Simulation summary

| crystal | symmetry | method | bulk modulus B0 [GPa] |
|---|---|---|---|
| Mn6Sb2S9 | P-31m | r2SCAN+rVV10 | 72 |
| MgZn3Sb4 | P2_1, #4 | DFT (r2SCAN) | 51 |
| Sc2SbO2 | I4/mmm | DFT (r2SCAN) | 92 |
| Hf3Be2Ge2 | Immm, #71 | DFT (r2SCAN) | 145 |
| MgAl2GeN4 | I-42m, #121 | DFT (r2SCAN) | 189 |
| Cu3Au-type Zr3In | - | r2SCAN+rVV10 | 102 |
| Ca3OsN3 | Cmcm, #63 | DFT (r2SCAN) | 96 |
| Al2HfS4 | P3m1, #156 | r2SCAN+rVV10 | 36 |
| Ba2Sc2O5 | Pbam, #55 | DFT (r2SCAN) | 108 |
| DyMg2S3 | P-3m1, #164 | r2SCAN+rVV10 | 88 |
| LaBi2 | C2/m, #12 | DFT (r2SCAN) | 50 |
| MgAl2B2 | P-3m1, #164 | r2SCAN+rVV10 | 99 |
| RbLuF4 | P2_1/m, #11 | DFT (r2SCAN) | 33 |
| CaLaO2 | Fd-3m, #227 | DFT (r2SCAN) | 122 |
| NdZn2Si2 | I4/mmm, #139 | DFT (r2SCAN) | 92 |
| Li2Ti3Pd2AuIn3 | I-4m2, #119 | DFT (r2SCAN) | 115 |